amorphous InGaZnO4, In atom (bonded to 5 O; to 6 O without the defect; 2.37 Å from the defect) at an O vacancy (charge 0; the missing O was bonded to 1 In and 3 Ga; nearest metals Ga at 1.8 Å, Ga at 2.3 Å, Ga at 2.3 Å, In at 2.4 Å and Ga at 3.6 Å) by r2SCAN (remark: such values missed their lab check, which had only other elements; a learned potential made the glass; it may ionize in a larger cell; the sign means little, as η is near 1) => quadrupole coupling C_Q of ¹¹⁵In 159 MHz, field-gradient asymmetry η 0.99